CrGaSe3 (Cmc21) by DFT-HSE06 → theoretical bandgap 1.13 eV
Ge1 Si1 Sn1 (010) (Imma, orthorhombic), 4.2 Å slab, dangling bonds saturated with H by DFT-HSE06 → conduction band minimum below the vacuum level 3.29 eV
As1 Au1 Te4 (010) (C2/m, monoclinic), 4.2-Å-thick slab by DFT-PBEsol → vacuum work function 4.14 eV
Au1 Ni1 Sn3 (001) (P2₁/c, monoclinic), 8.4-Å-thick slab by DFT-HSE06 → theoretical bandgap 0.00 eV
Ag2 In1 Sr2 (100) (C2/c, monoclinic), 20.5-Å-thick slab by DFT-PBEsol → N(E) within ~0.2 eV of E_F 0.601 states/eV per atom
TlCdSbBr6 (P312), (11-20) surface, 10.7 Å film by DFT-r2SCAN → conduction band minimum below the vacuum level 3.85 eV
C1 In2 La6 N1 (Fm3̄m, cubic) by DFT (LDA) → N(E) within ~0.4 eV of E_F 0.648 states/eV per atom
La2Pd4AgSb3 (P-4m2), neutral Sb vacancy (5-fold site), 30-atom cell by DFT-r2SCAN → average outward breathing displacement of the defect's nearest neighbours -0.621 Å, largest atomic shift in the host crystal 1.598 Å
Y2ScN3 (P-3m1), (11-20) surface, 6.7 Å film by DFT-r2SCAN → surface energy σ 2.21 J m⁻²
S8 Sc6 Zr1 (Fm3̄m, cubic), neutral Zr on the S site (5-fold site), 30-atom cell, μ_i = μ_i(pure element) by DFT-r2SCAN → energy of formation 4.01 eV
Mg1 O1 Sc3 (Pm3̄m, cubic), neutral Sc monovacancy, periodic cell with 40 atoms by DFT-r2SCAN → N(E) within ~0.4 eV of E_F 0.651 states/eV per atom
Hf1 Ir1 Ni1 Pt1 (Pmmm, orthorhombic), Fe-on-Pt substitution, 1 of 8 replaced by PET-OMat-S (machine-learned potential) → substitution energy 1.45 eV
4H-CdBr₂, ultrathin sheet, 4 layers thick by HSE06+D3 → ionization energy 8.08 eV
Ga6AlN7 (Cm), neutral N vacancy (site 5 of 7), 28-atom cell, from the pure elements by SevenNet-l3i5 (machine-learned potential) → energy of formation 4.38 eV
Pt2 Rh1 Zn3 (101) (P4/mmm, tetragonal), 11.4-Å-thick slab by PET-OMat-S (machine-learned potential) → surface energy σ 1.66 J m⁻²
Ba1 Hf2 O6 Pb1 (Imm2, orthorhombic) by DFT-r2SCAN → conduction-band effective mass 0.42 m_0
Cd1 Cl1 O2 Sb1 (P2₁/m, monoclinic) by DFT-HSE06 → theoretical bandgap 3.42 eV
Ga1 Ge3 Ta4 V4 (P2/m, monoclinic) by DFT-r2SCAN → speed of sound (shear waves, polycrystal) 3.042 km/s, Debye temperature (elastic) 409.0 K
Al1 Ba1 Mg1 Pd1 (112̄0) (R3m, rhombohedral), 6.7-Å-thick slab by DFT-r2SCAN → vacuum work function 2.96 eV
AlB2-type YB₂ (P6/mmm, hexagonal), Na-on-Y substitution, 1 of 8 replaced by DFT-r2SCAN → N(E) within ~0.4 eV of E_F 0.248 states/eV per atom
Bi1 Si1 Te3, ultrathin sheet by DFT-HSE06 → conduction band minimum below the vacuum level 3.84 eV
full-Heusler MnCo₂Al, Mo-on-Mn substitution, 1 of 8 replaced by DFT-PBEsol → N(E) within ~0.4 eV of E_F 0.548 states/eV per atom, degree of spin polarisation around E_F 73.10 %, net spin magnetic moment per cell 31.01 μ_B, largest single-site spin moment (m_max) 2.726 μ_B
Ag1 Rb2 S4 Ta1 (Fddd, orthorhombic) by HSEsol → theoretical smallest valence-to-conduction band gap at the same k-point 3.501 eV
Co4 Mn1 Ni4 (I4/mmm, tetragonal) by MEAM (force field) → C44 94.76 GPa, Poisson's ratio from the Hill-averaged bulk and shear moduli 0.322, longitudinal sound speed in the polycrystalline material 5.875 km/s, speed of sound (shear waves, polycrystal) 3.014 km/s, Debye temperature (elastic) 449.9 K
FeGe2 (I4/mcm), (100) surface, 5.8 Å film by DFT-PBEsol → largest single-site spin moment (m_max) 1.177 μ_B
Br3 Cl1 O4 Pb4 Sr2 (P1, triclinic) by DFT-HSE06 (remark: doubtful: it includes the strain energy of another functional's geometry) → ΔE_mix vs. C2/m SrPb₂O₂Cl₂ and C2/m SrPb₂O₂Br₂ 0.776 meV/atom
Al3 La2 Zn5 (P4̄m2, tetragonal), neutral Al monovacancy (5-fold site), 30-atom cell, μ_i = μ_i(pure element) by DFT-r2SCAN → energy of formation 1.40 eV
Mo3 S4 Se4 Ta1 (Pm, monoclinic), ultrathin sheet, 1-layer by rVV10 → N(E) within ~0.2 eV of E_F 0.346 states/eV per atom
L12 TiAl3 (Pm-3m), Mo substituting for Al, 1 in 24 by r2SCAN+rVV10 → substitution energy -0.10 eV
Cd2 Mg4 S1 Se6 Te1 Zn2 (Cm, monoclinic) by DFT-r2SCAN → avg. distance from S to its 4 NNs 2.453 Å, avg. distance from Te to its 4 NNs 2.731 Å
HfSe3 (P21/m), C substituting for Se (site 1 of 3), 1 in 24 by PBEsol0 → theoretical width of the largest electronic gap close to E_F 1.547 eV, theoretical energy gap between occupied and unoccupied states 1.547 eV; vs experiment: undoped HfSe3 (ZrSe3 type, P21/m): optical gap = 1.02 eV (diffuse reflectance spectroscopy)
Li1 Mn1 O4 (Cmcm, orthorhombic), Na-on-Li substitution, 1 of 8 replaced by DFT-r2SCAN → a-axis lattice constant 5.499 Å, lattice constant b 8.372 Å, c lattice constant 6.388 Å, mean dopant–neighbour distance over the 6 closest atoms 2.310 Å, volumetric strain based on volume per atom 3.088 %